Fe1 O4 Sb1 (F222, #22), +1.6% biaxial strain in the (100) plane / r²SCAN / d$_{max}$ from Sb to its first coordination shell: 2.006 Å / lattice strain Δd/d$_{0}$ of the (100) planes: -0.807 %
Ti-Nb-Co-Al compound TiNbCoAl$_{5}$ (P4/mmm, #123) / SevenNet-l3i5 (machine-learned potential) / bulk modulus: 124 GPa
O8 Si3 Sn1 (P3, #143) / GGA-PBEsol / mean atomic volume: 18 Å3/atom
Pd-Au-Sn compound PdAuSn$_{8}$ (C222, #21) / revPBE / DOS near E$_{F}$ (about ±0.2 eV): 0.428 states/eV per atom
AgCuS (silver copper sulfide) (P4/nmm, #129), at 12 GPa / GGA-PBEsol / lattice parameter along the a axis: 3.764 Å / length of lattice vector c: 5.933 Å / density: 8.039 g/cm³ / average nearest-neighbour interatomic distance: 2.410 Å / minimum distance from Ag to its nearest neighbors: 2.480 Å / d$_{max}$ from Ag to its first coordination shell: 2.749 Å [expt.: AgCuS (stromeyerite, Cmcm) at ambient pressure: density 6.194 g/cm³ (X-ray density)]
Dy4FeBi2 (I-42d) / GGA-PBE / E$_{f}$: -0.4 eV/atom
MoReSe$_{4}$ (molybdenum rhenium selenide) (Cm, #8) / SCAN / DOS near E$_{F}$ (about ±0.2 eV): 0.401 states/eV per atom
Pb3ZrHfSnO9 (Pm), +1% uniaxial strain along [100] / PET-OMat-S (machine-learned potential) / mean atomic volume: 15 Å3/atom